- wurtzite zinc(II) oxide, (10-10) surface, 5.7 Å thin film: PBE0@PBE theoretical smallest direct gap 3.709 eV [expt.: bulk ZnO (P63mc): band gap 3.2 eV (bulk)]
- Cd2SbPS6 (No. 8), nanosheet, thickness of 2 layers: PBE+D3(BJ) hole mass (harmonic mean over directions) 0.626 m_e